DFT (r2SCAN) run on TiS2, sheet finished: in-plane ⟨Y_2D⟩ = 84.67 N/m
DFT-PBE run on MoTe₂, 2D sheet finished: in-plane ⟨Y_2D⟩ = 77.26 N/m
DFT (r2SCAN) run on PbSe, sheet finished: in-plane ⟨Y_2D⟩ = 50.16 N/m
DFT-PBEsol run on MoSSe, 2D sheet finished: in-plane ⟨Y_2D⟩ = 123.9 N/m